Computed values

## InGaZnO4 quenched into the amorphous state at 270 K ps⁻¹, Ga atom (bonded to 4 O; 3.80 Å from the defect) at interstitial H (charge -1; as a hydroxyl; nearest metals Zn at 2.6 Å, In at 2.6 Å, In at 2.7 Å, Ga at 3.0 Å and In at 3.4 Å)
LAK on r2SCAN geometries results
remark: such values missed their lab check; a learned potential made the glass; metals trap two of the electrons, and in HSE06 such forms are almost never as stable as charge +1
quadrupole coupling C_Q of ⁷¹Ga: -15.4 MHz